Simulation summary

When the [Cr(C₃H₄N₂)₂(H₂O)₄]³⁺ complex in water (octahedral, quartet, ligand bound by 2 ring N, protonated at ring N ×2; ligand, in any protonation state: pyrazole) is calculated with ωB97M-V/SMD//B3LYP-D4 with no outer waters, the Wiberg bond order from Cr to the ligand's ring N is 0.45, the lowest Wiberg bond order from Cr to water is 0.31 and the highest Wiberg bond order from Cr to water is 0.36.